DFT results

Task: estimate the rev-vdW-DF2//r²SCAN+rVV10 result for the etch step *GaF2 + F2(g) → *GaF2-F + F (on 1 P), where F is shared with Ga (F2 splitting its F-F bond; once the site has reacted with 2 F2) on clean GaP(110) surface (1.25 nm² slab model) (remark: not checked against measurements; a surface atom is also pulled from its site).
Answer: product energy minus the sum of the isolated reactant energies -5.88 eV

Q: What does RPBE//r²SCAN+rVV10 give for the etch step (*Si)2(*SiCl)SiCl + Cl(g) → Si-Cl-Si, with the radical bridging the two atoms whose bond has parted (Cl• breaking the Si-Si dimer bond; doped with P; P in place of a subsurface Si, two bonds from the site) on Si(100)-(2×1):Cl with one Cl on each dimer atom (A = 1.18 nm² per surface cell) (remark: not checked against measurements; a structure isn't fully relaxed; without the halogen atom's spin-orbit coupling)?
A: The reaction energy with the separated reactants as the zero of energy is -0.40 eV.

Task: estimate the r²SCAN+rVV10 result for the reaction B-O + HBr → B-Br + H-O of one molecule with one B-O bond in BPSG (Si28B6P4O75 model, Si:B:P = 14:3:2) (one typical site, d(B–O) = 1.38 Å, ∠B–O–P = 142°, attacked B coordination 3 O, leaving O coordination 1 B + 1 P) (remark: this method missed its lab check on reaction energies; the glass is a bond-switching model).
Answer: reaction energy relative to the gas-phase molecule and the pristine glass (negative = exothermic) 0.82 eV

Task: estimate the r²SCAN+rVV10//rev-vdW-DF2 result for the reaction C6H6* → cyclo[CCHCHCHCHCH]* + H* on Mo/Si-terminated tetragonal MoSi2(110) (remark: not checked against measurements).
Answer: reaction energy relative to isolated adsorbed species, without coadsorbate interactions 0.13 eV

Task: estimate the optB88-vdW//rev-vdW-DF2 result for the dissociation of adsorbed SiCl3 into adsorbed SiCl2 and Cl on the Si/Ti-terminated Ti5Si3(0001) surface (remark: not checked against measurements; the program warned about an electronic state).
Answer: reaction energy relative to isolated adsorbed species, without coadsorbate interactions -1.48 eV

Task: estimate the r²SCAN+rVV10//rev-vdW-DF2 result for the reaction Al(Me-amd)I* → Al(Me-amd)* + I* on Al/Cu-terminated η2-CuAl(001) (axes b < c < a) (Me-amd: N,N'-dimethylacetamidinate) (remark: this method puts whole depositions too far uphill).
Answer: reaction energy relative to isolated adsorbed species, without coadsorbate interactions 0.82 eV

Q: What does rev-vdW-DF2 give for the reaction Ir(hfac)(CO)2* + O* → Ir(CO)2* + CF3C(O)2CHC(CF3)O* on Ir(100) (hfac: hexafluoroacetylacetonate) (remark: this method puts whole depositions too far uphill)?
A: The reaction energy relative to isolated adsorbed species, without coadsorbate interactions is -0.12 eV.

Q: What does rev-vdW-DF2 give for CH3C(CH2)NH2* dissociation to CH2C(CH2)NH2* and H* on NiSi(010) with mixed Ni/Si termination (indexed with b < a < c) (remark: not checked against measurements)?
A: The reaction energy relative to isolated adsorbed species, without coadsorbate interactions is 0.26 eV.

Task: estimate the optB88-vdW//rev-vdW-DF2 result for the dissociation of adsorbed SiH2OH into adsorbed SiH2 and OH on the Si-terminated Mo5Si3(110) surface (remark: not checked against measurements).
Answer: reaction energy relative to isolated adsorbed species, without coadsorbate interactions 0.33 eV

Task: estimate the r²SCAN+rVV10 result for the etch step (*Ge)GeHCl2 → *GeCl + GeHCl(g) (GeHCl leaving) on Ge(111):H (1 H per top Ge) (1.25 nm² slab model) (remark: this method missed its lab check on desorption).
Answer: energy change on reaction to the separated products 1.78 eV and E_des of the gaseous product 0.58 eV

Q: What does r²SCAN+rVV10//rev-vdW-DF2 give for AlH2(CH3)* → AlH(CH3)* + H* over the clean Al-terminated D023-ZrAl3(110) surface (remark: this method puts whole depositions too far uphill)?
A: The reaction energy relative to isolated adsorbed species, without coadsorbate interactions is 0.20 eV.

Task: estimate the optB88-vdW//rev-vdW-DF2 result for the reaction CH3CH2CH2C* → CH3CH2CHC* + H* on Al/Ru-terminated RuAl(110) (remark: not checked against measurements).
Answer: reaction energy relative to isolated adsorbed species, without coadsorbate interactions 0.07 eV

Task: estimate the r²SCAN+rVV10//rev-vdW-DF2 result for the reaction cyclo[C(CH2CH3)(SiH)CHCHCHCH]* → (EtCp)* + SiH* on Co/Si-terminated CoSi2(110) (remark: not checked against measurements).
Answer: reaction energy relative to isolated adsorbed species, without coadsorbate interactions -0.74 eV

Q: What does RPBE//r²SCAN+rVV10 give for the reaction NH2* + N2H4 → NHNH2* + NH3 (surface group's replacement) on amorphous Si2N2O with 1.7 NH2, 3.4 OH and 3.4 NH per nm² (lateral cell size 1.18 nm²) (remark: not checked against measurements; its edge-sharing tetrahedra may be unusually reactive; one patch of a glass that a learned potential made)?
A: The reaction energy with reactants and products at infinite separation is 0.13 eV, the E(adsorbed products before desorption) − E(separated reactants) is 0.04 eV and the ΔE_des (gaseous product) is 0.09 eV.

Task: estimate the r²SCAN+rVV10//rev-vdW-DF2 result for HCOOH(ads) → COOH(ads) + H(ads) on Ru(0001) with 1.3 nm⁻² of preadsorbed 2,3-dimethylbutadiene (1.59 nm² cell, dmbd: 2,3-dimethylbutadiene) (remark: not checked against measurements).
Answer: reaction energy relative to isolated adsorbed species, without coadsorbate interactions -1.10 eV

Task: estimate the optB88-vdW//rev-vdW-DF2 result for the reaction Al(CH3CH(CH2)CH3)(iPr-amd)* → Al(CH3CH(CH2)CH3)* + iPr-amd* on Al/Cu-terminated θ-CuAl2(101) (iPr-amd: N,N'-diisopropylacetamidinate) (remark: this method puts whole depositions too far uphill).
Answer: reaction energy relative to isolated adsorbed species, without coadsorbate interactions 0.53 eV

Task: estimate the ωB97M-V//r²SCAN+rVV10 result for the reaction O-H* + O-SiH2(NEt2)* → (O)2SiH2* + HNEt2 (later ligand exchange; following O-H* + SiH2(NEt2)2 → O-SiH2(NEt2)* + HNEt2; the grafted Si is bonded to one O of the surface) on hydroxyl-terminated α-Al2O3(0001), 15.3 bridging OH per nm² (lateral cell area of 1.37 nm²) (remark: not checked against measurements).
Answer: reaction energy including product desorption, at the best site found 0.48 eV

Q: What does r²SCAN+rVV10//rev-vdW-DF2 give for Rh(CH2CHCHCH2)* + O* → Rh(CH2CHCHCH)* + OH* on Rh(100) (remark: this method puts whole depositions too far uphill)?
A: The reaction energy relative to isolated adsorbed species, without coadsorbate interactions is -0.12 eV.

Task: estimate the PBE0-D3(BJ) on r²SCAN+rVV10 geometries result for the reaction Si-C + HBr → Si-Br + H-C of one molecule with one Si-C bond in a-SiC:H (42 at.% H, Si40C44H60) (single typical site, bond length 1.88 Å, first shell of target Si: 4 C, of leaving C: 2 H and 2 Si, angles to the bond at C: 107°, 108°, 111°) (remark: the same calculation in r2SCAN+rVV10 missed its lab check on reaction energies; the glass is a bond-switching model).
Answer: reaction energy relative to the gas-phase molecule and the pristine glass (negative = exothermic) 1.21 eV

Q: What does optB88-vdW//rev-vdW-DF2 give for the reaction Ni(EtCp)* → Ni* + (EtCp)* on Al-terminated Ni2Al3(10-11) (remark: this method puts whole depositions too far uphill)?
A: The reaction energy relative to isolated adsorbed species, without coadsorbate interactions is 0.60 eV.

Q: What does rev-vdW-DF2 on r²SCAN+rVV10 geometries give for the reaction Ge-Se + NH3 → Ge-NH2 + H-Se of one molecule with one Ge-Se bond in glassy GeSe2 (single typical site: bond length 2.35 Å, Ge under attack with 4 Se neighbors, departing Se with 2 Ge neighbors and a bond angle of 107°) (remark: the same calculation in r2SCAN+rVV10 missed its lab check on reaction energies; a learned potential made the glass)?
A: The reaction energy relative to the gas-phase molecule and the pristine glass (negative = exothermic) is 0.72 eV.

Task: estimate the r²SCAN+rVV10 result for the etch step F2(g) → F (on 1 O) + F (on 1 Sn) (F2 breaking its F-F bond) on bare rutile SnO2(110) (1.29 nm² cell) (remark: not checked against measurements; sensitive to the slab's thickness).
Answer: product energy minus the sum of the isolated reactant energies -2.98 eV

Task: estimate the HSE06-D3(BJ)//r²SCAN+rVV10 result for the ligand transfer O* + SOBr2 → O-SOBr* + Br*, which hands Br to a top Zn atom (originally bonded to 3 O) on clean wurtzite ZnO(10-10) surface (A = 1.34 nm² per surface cell) (remark: not checked against measurements).
Answer: energy change of reaction from isolated reactants to product, best site found -3.36 eV

Task: estimate the rev-vdW-DF2 result for the reaction HfH(NH2)CpCl* → HfH(NH2)(Cp)* + Cl* on Hf/N-terminated HfN(100) (remark: this method puts whole depositions too far uphill).
Answer: reaction energy relative to isolated adsorbed species, without coadsorbate interactions 0.31 eV